* IrH(PF<sub>3</sub>)<sub>4</sub>* → IrH(PF<sub>3</sub>)<sub>3</sub>* + PF<sub>3</sub>* on Ir(111) precovered with 5.0 P atoms/nm², in-plane cell area 1.61 nm²: harmonic transition-state theory on rev-vdW-DF2 (remark: this method missed its lab check on clean surfaces' barriers; the surface itself rearranges; the layer rearranges into a higher form than its reference, and a lower one may exist) log10 of the reverse rate constant in s⁻¹ at 300 °C, per site at unit coverages -5.3
* clean AlN(000-1)-(2×2) surface with Al adatoms, reaction AlCl3(g) → AlCl2* + Cl* (dissociative adsorption; AlCl2 goes to the N rest atom and Cl to the Al adatom) at an adatom and the nearest rest atom (bare Al and bare N), in-plane supercell area of 1.00 nm²: r²SCAN+rVV10 length of the newly formed Al–N bond in the product 1.89 angstrom, length of the newly formed Cl–Al bond in the product 2.10 angstrom
* zinc-blende GeSi (F-43m), Co on Si's site, ordered model, neutral, 1 unpaired electron, 1e20 defects/cm³: HSE06 (partly with r²SCAN force constants) + T-matrix and Boltzmann transport (remark: the same calculation in r2SCAN missed its lab check; leaves out scattering by the defect's spin or reorientation; rough, as its electronic state depends on the k-points; the real, disordered material conducts heat much less well) mean defect scattering rate of 0.5 THz phonons 0.18 ns⁻¹, mean defect scattering rate of 1 THz phonons 4.4 ns⁻¹, mean defect scattering rate of 1.5 THz phonons 70 ns⁻¹, mean defect scattering rate of 2 THz phonons 230 ns⁻¹, mean defect scattering rate of 3 THz phonons 110 ns⁻¹, mean defect scattering rate of 4 THz phonons 86 ns⁻¹
* amorphous In-Ga-Zn oxide (In:Ga:Zn = 5:1:3), In atom (with a share of the trapped electrons; neighbours O at 2.14, 2.26, 2.28, 2.34 and 2.39 Å; nearest metal In at 2.86 Å; 2.01 Å from the defect) at an O vacancy holding one H (charge -1; as H on metal; the missing O was bonded to 3 In and 1 Zn; nearest metals In at 2.0 Å, In at 2.0 Å, Zn at 2.3 Å, In at 2.5 Å and In at 3.7 Å): r²SCAN (remark: not checked against measurements; a learned potential made the glass; it may ionize in a larger cell; metals trap two of the electrons, and in HSE06 such forms are almost never as stable as charge +1; without the cell's charged background, about 0.2 eV higher per unit of positive charge; with the core hole its sign may differ) initial-state In 1s core-level shift (CLS) from the mean In binding energy in the defect-free film 0.16 eV, initial-state chemical shift of the In 1s XPS binding energy from the same atom's defect-free value 0.24 eV
* rhodium thermal ALD on Rh(100), metal precursor dicarbonyl(cyclopentadienyl)rhodium(I), co-reactant CH<sub>3</sub>OH, doses: 10 Pa for 2 s then 100 Pa for 10 s, with 5 s purges: a mean-field microkinetic model on r²SCAN+rVV10//rev-vdW-DF2 (worse than guessing on published processes) (remark: this model missed its lab check; the precursor already loosens a ligand as it lands; the model has no sink for the precursor's carbon, so any that stays limits growth; saturation is unsure, as dense layers rebuild the surface; no growth of Rh, with solid C favoured; that may be false, as this functional puts deposition too far uphill) net growth per cycle (GPC) of Rh at 100 °C 0.026 atoms/nm², net growth per cycle (GPC) of Rh at 200 °C 0.00 atoms/nm², net growth per cycle (GPC) of Rh at 300 °C 0.00 atoms/nm², net growth per cycle (GPC) of Rh at 400 °C 0.00 atoms/nm²
* CH<sub>3</sub>CH(CH<sub>3</sub>)NCCH<sub>3</sub> on the Ni/Si-terminated NiSi(010) surface (b < a < c setting): RPBE//rev-vdW-DF2 (remark: the same calculation in rev-vdW-DF2 missed its lab check) formation energy relative to CH<sub>4</sub>(g), NH<sub>3</sub>(g) and H<sub>2</sub>(g) 4.75 eV
* monoclinic gallia, Sn<sub>Ga</sub>-Be<sub>Ga</sub> pair, charge +1, spin 1/2, on the Ga site with 4 O at a mean 1.84 Å and the Ga site with 6 O at a mean 2.00 Å, about Cs symmetry, nucleus: Be with 3 O at 1.59 to 1.67 Å, part of the defect, 1.95 Å from the atom with the most spin: HSE06 principal hyperfine value of Be-9, smallest in magnitude 0.19 MHz, intermediate-magnitude principal ⁹Be hyperfine value 3.39 MHz, ⁹Be hyperfine tensor principal value of greatest absolute size 3.41 MHz
* amorphous In-Zn mixed oxide with a molar In-to-Zn ratio of 1:5, O atom (bonded to 2 In and 2 Zn; 3.25 Å from the defect) at an O vacancy with one H 2.2 Å away (charge -1; as H on metal; the missing O was bonded to 4 Zn; the metals nearest to the vacant site are Zn at 1.6 Å, Zn at 1.6 Å, Zn at 1.9 Å, Zn at 2.3 Å and Zn at 3.4 Å): r²SCAN (remark: such values missed their lab check; a learned potential made the glass; it may ionize in a larger cell; metals trap two of the electrons, and in HSE06 such forms are almost never as stable as charge +1) C_Q(¹⁷O) 2.82 MHz, quadrupole asymmetry parameter η 0.27